the study of doping limits (r²SCAN+rVV10, against HSE06's band edges) predicts that Ag2ZnGeSe4 (space group I-4) has an n-type dopability limit below the conduction-band minimum (CBM) of 0.38 eV and a lowest Fermi level attainable by p-type doping, referenced to the VBM of 0.13 eV.
r²SCAN predicts that the (100) surface plane of In2SeS2 (space group I41md) has a surface energy of 0.48 J/m².
r²SCAN predicts that HgIn2GeN4 (space group I-42m) has an average volume per atom of 14.5 Å^3/atom.
r²SCAN gives Ca2Al2O5 (space group Ima2) an average volume per atom of 11.3 Å^3/atom.
r²SCAN predicts that the (001) surface plane of Zr2CuGa3 (space group Cm) has a surface energy of 1.65 J/m².
optB86b-vdW predicts that TiTaSe (space group P4/nmm) has an average volume per atom of 18.3 Å^3/atom.
the study of a defect (r²SCAN, along one configuration coordinate) predicts that the point defect Sb_Te in Cu2ZnSiTe2S2 (space group C2) has an acceptor emission bandwidth at RT of 0.18 eV.
r²SCAN+rVV10 gives Cu2MnTe3 (space group P21/m) an E_form of the lowest-energy stoichiometric antisite pair of 0.71 eV.
HSE predicts that Hg5Ga2Se8 (space group I-4m2) has a calculated minimum direct energy gap of 0.92 eV and a calculated band-gap energy (incl. SOC) of 0.79 eV.
r²SCAN+rVV10 gives the neutral point defect V_Te in Ge5As2Te8 (space group P-3m1) (μ_Te at the Te-rich limit) a ΔEf of 1.44 eV.
HSE06+D3 predicts that Ga2SeS (space group P-3m1) has a calculated VBM–CBM gap of 1.97 eV.
r²SCAN predicts that the (10-14) surface plane of CaZrAs2 (space group R-3m) has a work function Φ of 4.11 eV.
HSEsol predicts that Cs7KPd4I24 (space group I-42m) (no spin) has a calculated VBM–CBM gap of 1.38 eV.
r²SCAN+rVV10 gives ScIn2S4 (space group R-3m) an exfoliation energy of 17.9 meV Å⁻² and an E_exf (no vdW term) of 4.37 meV Å⁻².
r²SCAN gives Ba5Bi3O (space group Pnma) a density of 6.01 g/cm^3, an energy above the lowest-energy combination of other phases of 48 meV/atom, a cohesive energy (E_coh) of 3.73 eV atom⁻¹ and a DOS(EF) of 0.82 per eV per atom.
r²SCAN predicts that Tl2Ir2O7 pyrochlore has an E_f of -0.93 eV atom⁻¹.
r²SCAN gives MnFe8 (space group R-3) (remark: the magnetic order is undecided) a largest atom-resolved magnetic moment of 3.43 μ_B, a saturation magnetic polarisation Js of 2.66 T, a magnitude of the spin polarisation of the Fermi-level density of states of 68 % and a magnetic energy difference ΔE = E_other − EFM (lowest-energy other order) of 0.9 meV per magnetic atom.
r²SCAN+rVV10 gives the (011) surface of SbTe2F6 (space group P-1) a surface energy of 0.16 J/m².
r²SCAN+rVV10 gives the (10-10) surface plane of CsMgBr3 (space group P63/mmc) a surface energy of 0.19 J/m².
r²SCAN gives Pt2NiSn (space group I4/mmm) a shear modulus G of 59 GPa and a Young modulus of 163 GPa.
r²SCAN gives BaCa6O(PO4)4 (space group R-3m) a density of 3.54 g/cm^3, an energy above the lowest-energy combination of other phases of -22 meV/atom and a cohesive energy (E_coh) of 5.88 eV atom⁻¹.
r²SCAN+rVV10 gives GeSb2Se4 (space group R-3m) an E_f of -0.25 eV atom⁻¹.
r²SCAN+rVV10 predicts that TeO2 (space group P212121) has a self-trapped hole level depth of 1.06 eV and an EST (hole) of 0.35 eV.
r²SCAN predicts that the (201) surface plane of Sc4Te5 (space group C2/m) has a work function Φ of 3.97 eV.